Simulation summary

Within r2SCAN+D3(BJ), a neutral Ru vacancy in Ru2Cl5I (space group Amm2) (32-atom supercell, elemental reference states) is found to have an energy of formation of 2.18 eV.
A Nb atom occupying a vanadium lattice site in magnesium orthovanadate (space group R-3m) (1 out of 4) was studied in GGA-PBEsol, where its ΔE_sub equals -0.57 eV.
Within HSE, LaY4Au5 (space group P4/mmm) (remark: doubtful: it includes the strain energy of another functional's geometry) is found to have a formation energy per atom of -0.88 eV atom⁻¹.
the Ga2ZnPt2 (100) surface (space group P4/mbm) (13.9 Å thick layer) was studied in optPBE-vdW (remark: doubtful: it includes the strain energy of another functional's geometry), where its surface energy σ equals 1.29 J m-2.